Computed values

| compound | space group | theory | result |
|---|---|---|---|
| HfNiOs₂ | P4/mmm | DFT-r2SCAN | crystallographic density Dx 17.61 g/cm3; formation energy ΔEcp relative to the most competing phases 222 meV/atom; E_coh per atom 7.02 eV/atom; total DOS at the Fermi energy 0.88 per eV per atom |
| Lu2MnCrO7 | P41 | r²SCAN+U | crystallographic density Dx 7.95 g/cm3; formation energy ΔEcp relative to the most competing phases 13 meV/atom |
| Rb2Co3S4 | Ibam | DFT-r2SCAN | crystallographic density Dx 3.85 g/cm3; formation energy ΔEcp relative to the most competing phases -39 meV/atom; E_coh per atom 3.90 eV/atom |
| Ba3SbI3 | Pm-3m | r²SCAN+rVV10 | crystallographic density Dx 4.47 g/cm3; formation energy ΔEcp relative to the most competing phases 27 meV/atom; E_coh per atom 3.80 eV/atom |
| ThPtP | P6̄m2 | DFT-r2SCAN | crystallographic density Dx 12.40 g/cm3; formation energy ΔEcp relative to the most competing phases -43 meV/atom; E_coh per atom 6.48 eV/atom; total DOS at the Fermi energy 0.68 per eV per atom |
| MgAl2S4 | Pc | r²SCAN+rVV10 | crystallographic density Dx 2.24 g/cm3; formation energy ΔEcp relative to the most competing phases 23 meV/atom; E_coh per atom 4.48 eV/atom |
| MgTi6N3 | R-3m | DFT-r2SCAN | crystallographic density Dx 4.45 g/cm3; formation energy ΔEcp relative to the most competing phases 55 meV/atom; E_coh per atom 5.67 eV/atom; total DOS at the Fermi energy 0.74 per eV per atom |
| CrHS₂ | R3m | DFT-PBE | crystallographic density Dx 2.99 g/cm3; formation energy ΔEcp relative to the most competing phases 33 meV/atom; E_coh per atom 3.61 eV/atom |